| Compound | Case | Theory | Remark | Segregation energy from substitutional solution in the CuAl$_{2}$ bulk (negative when the solute is bound) [eV] |
|---|---|---|---|---|
| Mn substituting for Al at the (211) twin boundary in θ-CuAl2 | substituting for Al 1.1 Å from the boundary plane, one solute atom per 0.74 nm² | r2SCAN | not checked against measurements | -0.42 |